Crystal; Symmetry; Case; Theory; Remark; Result; experiment
Al4HfSc; F-43m, #216; -; AM05; -; "optical reflectivity at a wavelength of 589 nm 64.61 %; refractive index at 589 nm 3.813; extinction coefficient κ (λ = 589 nm) 4.465; refractive index at 193 nm 0.825; extinction coefficient κ (λ = 193 nm) 2.910"; -
CuAg; Pmma; -; r²SCAN-L; -; "optical reflectivity at a wavelength of 589 nm 72.90 %; refractive index at 589 nm 1.044; extinction coefficient κ (λ = 589 nm) 3.351; refractive index at 193 nm 1.003; extinction coefficient κ (λ = 193 nm) 1.284"; -
pyrochlore lead metastannate; -; -; N12; -; "optical reflectivity at a wavelength of 589 nm 17.37 %; refractive index at 589 nm 2.261; extinction coefficient κ (λ = 589 nm) 0.558; refractive index at 193 nm 2.043; extinction coefficient κ (λ = 193 nm) 1.036"; -
MoHf2SiC4; P3m1, #156; -; PBEsol; -; "optical reflectivity at a wavelength of 589 nm 37.15 %; refractive index at 589 nm 3.513; extinction coefficient κ (λ = 589 nm) 1.411; refractive index at 193 nm 1.909; extinction coefficient κ (λ = 193 nm) 2.294"; -
CrCaO2; P4/mmm, #123; -; r2SCAN; not the ground state; "optical reflectivity at a wavelength of 589 nm 6.445 %; refractive index at 589 nm 1.588; extinction coefficient κ (λ = 589 nm) 0.304; refractive index at 193 nm 2.252; extinction coefficient κ (λ = 193 nm) 1.091"; -
FeTa4P; P4/mcc, #124; (001)-plane biaxial strain: +2.4%, cell clamped out of plane; r2SCAN; -; "optical reflectivity at a wavelength of 589 nm 55.57 %; refractive index at 589 nm 4.423; extinction coefficient κ (λ = 589 nm) 3.227; refractive index at 193 nm 1.885; extinction coefficient κ (λ = 193 nm) 2.566"; -
Cu5AgRu2; P3m1, #156; uniaxially strained by +3% along [0001], zero transverse strain; r2SCAN; -; "optical reflectivity at a wavelength of 589 nm 67.91 %; refractive index at 589 nm 2.445; extinction coefficient κ (λ = 589 nm) 4.313; refractive index at 193 nm 0.948; extinction coefficient κ (λ = 193 nm) 1.819"; -
Cu6SiGe; Pmm2, #25; [100] axis strained uniaxially by -2%; r2SCAN; -; "optical reflectivity at a wavelength of 589 nm 44.80 %; refractive index at 589 nm 2.772; extinction coefficient κ (λ = 589 nm) 2.421; refractive index at 193 nm 1.502; extinction coefficient κ (λ = 193 nm) 2.005"; -
WTa2S2Se4; P3m1, #156; -; rev-vdW-DF2; -; "optical reflectivity at a wavelength of 589 nm 33.76 %; refractive index at 589 nm 3.694; extinction coefficient κ (λ = 589 nm) 0.522; refractive index at 193 nm 1.932; extinction coefficient κ (λ = 193 nm) 2.220"; -
Pd2RhY2LaSi3; Amm2, #38; -; PBEsol; -; "optical reflectivity at a wavelength of 589 nm 49.67 %; refractive index at 589 nm 3.579; extinction coefficient κ (λ = 589 nm) 2.734; refractive index at 193 nm 1.481; extinction coefficient κ (λ = 193 nm) 2.296"; -
Ti2Co8Zn3InGa2; I4/mmm; on the lattice of Ti2Rh8Zn3InGa2; r2SCAN; -; "optical reflectivity at a wavelength of 589 nm 55.56 %; refractive index at 589 nm 3.413; extinction coefficient κ (λ = 589 nm) 3.353; refractive index at 193 nm 1.538; extinction coefficient κ (λ = 193 nm) 2.149"; -
NiPt5Fe4; P4/mmm, #123; at 1.5 gigapascals; r2SCAN; -; "optical reflectivity at a wavelength of 589 nm 60.61 %; refractive index at 589 nm 3.656; extinction coefficient κ (λ = 589 nm) 3.930; refractive index at 193 nm 1.294; extinction coefficient κ (λ = 193 nm) 1.733"; -
Ti3NiPd2Ge2Si; Amm2; -; PBEsol; -; "optical reflectivity at a wavelength of 589 nm 48.59 %; refractive index at 589 nm 3.591; extinction coefficient κ (λ = 589 nm) 2.620; refractive index at 193 nm 1.734; extinction coefficient κ (λ = 193 nm) 2.223"; -
MoSnS2Te2; P-3m1; on the lattice of ZrSnS2Te2; rev-vdW-DF2; -; "optical reflectivity at a wavelength of 589 nm 44.73 %; refractive index at 589 nm 3.135; extinction coefficient κ (λ = 589 nm) 2.365; refractive index at 193 nm 0.992; extinction coefficient κ (λ = 193 nm) 2.050"; -
InB3N2P2; Pmm2, #25; -3% isotropic strain within the (010) plane; r²SCAN+rVV10; -; "optical reflectivity at a wavelength of 589 nm 30.98 %; refractive index at 589 nm 3.070; extinction coefficient κ (λ = 589 nm) 1.108; refractive index at 193 nm 1.987; extinction coefficient κ (λ = 193 nm) 0.885"; -
L10 IrNb; -; [001] axis strained uniaxially by -2%; LDA; -; "optical reflectivity at a wavelength of 589 nm 59.42 %; refractive index at 589 nm 4.803; extinction coefficient κ (λ = 589 nm) 3.697; refractive index at 193 nm 1.207; extinction coefficient κ (λ = 193 nm) 2.748"; -
Sn3Sc2N4; P-3m1, #164; -; PBEsol; -; "optical reflectivity at a wavelength of 589 nm 29.37 %; refractive index at 589 nm 3.035; extinction coefficient κ (λ = 589 nm) 0.952; refractive index at 193 nm 1.661; extinction coefficient κ (λ = 193 nm) 2.192"; -
rhombohedral silver bismuth selenide; R-3m, #166; at 3 gigapascals; PBEsol; -; "optical reflectivity at a wavelength of 589 nm 68.74 %; refractive index at 589 nm 6.068; extinction coefficient κ (λ = 589 nm) 5.263; refractive index at 193 nm 1.125; extinction coefficient κ (λ = 193 nm) 1.490"; -
Al4GaN4As; I-4m2; +3% uniaxial strain along [001]; r2SCAN; doubtful; "optical reflectivity at a wavelength of 589 nm 6.161 %; refractive index at 589 nm 1.617"; -
NiNb; P4/mmm, #123; using the NbPd cell parameters; r2SCAN; -; "optical reflectivity at a wavelength of 589 nm 58.54 %; refractive index at 589 nm 2.693; extinction coefficient κ (λ = 589 nm) 3.514; refractive index at 193 nm 0.873; extinction coefficient κ (λ = 193 nm) 2.073"; -
Cs2GeClBr3; Immm, #71; -; rSCAN; doubtful; "optical reflectivity at a wavelength of 589 nm 17.01 %; extinction coefficient κ (λ = 589 nm) 0.555"; -
BeHg3STe3; Pmm2; -; SOGGA; -; "optical reflectivity at a wavelength of 589 nm 38.60 %; refractive index at 589 nm 3.478; extinction coefficient κ (λ = 589 nm) 1.615; refractive index at 193 nm 1.311; extinction coefficient κ (λ = 193 nm) 2.143"; -
Sc2Ag; I4/mmm; -; TPSS; -; "optical reflectivity at a wavelength of 589 nm 58.59 %; refractive index at 589 nm 1.958; extinction coefficient κ (λ = 589 nm) 3.188; refractive index at 193 nm 2.056; extinction coefficient κ (λ = 193 nm) 1.806"; -
Mg4TiAg5; P4/mmm; -; PBEsol; -; "optical reflectivity at a wavelength of 589 nm 68.30 %; refractive index at 589 nm 2.021; extinction coefficient κ (λ = 589 nm) 4.047; refractive index at 193 nm 0.866; extinction coefficient κ (λ = 193 nm) 1.540"; -
La5CoSn; P4/mmm; -3.6% biaxial strain in the (001) plane, other dimensions held; r2SCAN; -; "optical reflectivity at a wavelength of 589 nm 60.27 %; refractive index at 589 nm 2.778; extinction coefficient κ (λ = 589 nm) 3.700; refractive index at 193 nm 0.963; extinction coefficient κ (λ = 193 nm) 2.149"; -
NiAs-type BaO; P63/mmc; -0.8% biaxial strain in the (11-20) plane; G0W0+BSE; -; "optical reflectivity at a wavelength of 589 nm 14.25 %; refractive index at 589 nm 2.213"; unstrained BaO (rock-salt, Fm-3m): refractive index = 1.98 (at 589 nm)
BiRu2O6; P-31m, #162; (0001)-plane biaxial strain: +3%, cell clamped out of plane; r2SCAN; -; "optical reflectivity at a wavelength of 589 nm 19.77 %; refractive index at 589 nm 2.470; extinction coefficient κ (λ = 589 nm) 0.522; refractive index at 193 nm 1.846; extinction coefficient κ (λ = 193 nm) 1.531"; -
In4AgTa5; P4/mmm, #123; -; MGGAC; -; "optical reflectivity at a wavelength of 589 nm 51.01 %; refractive index at 589 nm 2.618; extinction coefficient κ (λ = 589 nm) 2.878; refractive index at 193 nm 2.000; extinction coefficient κ (λ = 193 nm) 2.565"; -
TlFeO3; R-3, #148; -; AK13; -; "optical reflectivity at a wavelength of 589 nm 38.60 %; refractive index at 589 nm 2.716; extinction coefficient κ (λ = 589 nm) 1.971; refractive index at 193 nm 1.196; extinction coefficient κ (λ = 193 nm) 1.571"; -
Zr4PbCdC2; P-6m2; -; r2SCAN; -; "optical reflectivity at a wavelength of 589 nm 48.43 %; refractive index at 589 nm 2.688; extinction coefficient κ (λ = 589 nm) 2.692; refractive index at 193 nm 2.006; extinction coefficient κ (λ = 193 nm) 2.201"; -
GaSb3S3Te3; Pm, #6; -; MS-B86bl; -; "optical reflectivity at a wavelength of 589 nm 55.43 %; refractive index at 589 nm 4.538; extinction coefficient κ (λ = 589 nm) 3.172; refractive index at 193 nm 1.223; extinction coefficient κ (λ = 193 nm) 1.741"; -
NiGe2P3; Cm, #8; -; r2SCAN; -; "optical reflectivity at a wavelength of 589 nm 37.42 %; refractive index at 589 nm 3.378; extinction coefficient κ (λ = 589 nm) 1.557; refractive index at 193 nm 1.451; extinction coefficient κ (λ = 193 nm) 2.545"; -